iron tetranitride in P-1, #2, -3% (001) biaxial strain, out-of-plane dimension fixed / r²SCAN / lowest zone-center optical phonon frequency (negative if imaginary): 364.4 cm-1
NbTiMo4 in Cmm2 / PBEsol / lowest zone-center optical phonon frequency (negative if imaginary): 69.28 cm-1 / electron-phonon coupling constant λ: 0.619 / 300 K electron mean free path: 6.728 nm
Ga2TeSe in R-3m, #166 / BEEF-vdW / lowest zone-center optical phonon frequency (negative if imaginary): 49.68 cm-1
KRb3Ag4Se4 (potassium rubidium silver selenide) in I4mm, #107, sheared by +5.4% between the [001] and [110] axes / MACE-MPA-0 (machine-learned potential) / lowest zone-center optical phonon frequency (negative if imaginary): 30.64 cm-1